DFT results

When monoclinic potassium bismuth scandium telluride K2BiScTe4 (P2/m) is calculated with r2SCAN+rVV10 shifted to the HSE06 gap, the refractive index at 589 nm (nearly perpendicular to the ab plane) is 3.05, the refractive index at 589 nm (along b) is 4.21 and the refractive index at 589 nm (at 3° from a) is 4.26. When orthorhombic intermetallic SrYGa3 (Cmcm) is calculated with r²SCAN, the permittivity at 633 nm (ε1) is 0.90 and the permittivity at 633 nm (ε2) is 19. When tetragonal cesium vanadium sulfide Cs4VS4 (P42/nmc) is calculated with r2SCAN+rVV10, the field gradient Vzz (Cs) is 5.48 ×10²¹ V/m², the field gradient's asymmetry (Cs) is 0.23, the quadrupole coupling size (Cs) is 0.455 MHz, the highest NQR line (Cs) is 0.097 MHz, the field gradient Vzz (V) is -6.45 ×10²¹ V/m² and the field gradient's asymmetry (V) is 0.00. When rhombohedral francium protactinium chloride FrPaCl6 (R-3m) is calculated with r2SCAN+rVV10, the calculated band gap is 2.9 eV. We ran r2SCAN+rVV10 on CsAuSeS2 (C2/c) and found that its electron mass (at 7° from the normal to the ab plane) is 0.44 m_e, its electron mass (along b) is 0.67 m_e and its electron mass (at 7° from a) is 0.81 m_e. We ran r2SCAN+rVV10 on Y2GeI2 (R-3m) and found that its mean Bader charge (Y) is 1.78 e, its mean Bader charge (Ge) is -2.13 e and its mean Bader charge (I) is -0.72 e. When rhombohedral intermetallic MgAg6Ga8 (R-3) is calculated with r²SCAN, the mean Bader basin volume (Mg) is 7.8 Å³, the mean Bader basin volume (Ag) is 20.3 Å³ and the mean Bader basin volume (Ga) is 17.6 Å³. When rhombohedral intermetallic SrIr2CuGa4 (R-3m) is calculated with r²SCAN, the permittivity at 633 nm (ε1) is -6.5 and the permittivity at 633 nm (ε2) is 14.